baddeleyite-type HfO₂, complex formed by substitutional Sc on the Hf site and substitutional Y on the Hf site (ScHf–YHf), charge -1, spin 1/2, about C1 symmetry, nucleus: O with 3 Hf at 2.04 to 2.18 Å, 2.7 Å from the atom with the most spin; DD-PBE0 on HSE06 geometries (remark: this charge is never the stable one); isotropic ¹⁷O hyperfine coupling a -9.95 MHz; axial ¹⁷O hyperfine coupling b (A∥ = a + 2b) -9.36 MHz; net spin on the atom (in its Voronoi cell) 0.053 electrons
monoclinic ZrO₂, substitutional vanadium on the Zr site, charge -2, spin 3/2, about C1 symmetry, nucleus: O with 2 Zr at 2.00 to 2.03 Å and 1 V at 2.09 Å, 2.09 Å from the atom with the most spin; HSE; isotropic ¹⁷O hyperfine coupling a 1.70 MHz; axial ¹⁷O hyperfine coupling b (A∥ = a + 2b) 0.50 MHz; quadrupole coupling eQVzz/h of ¹⁷O -0.56 MHz; field-gradient asymmetry η 0.21; net spin on the atom (in its Voronoi cell) 0.032 electrons; net s spin on the atom (in its PAW sphere) -0.001 electrons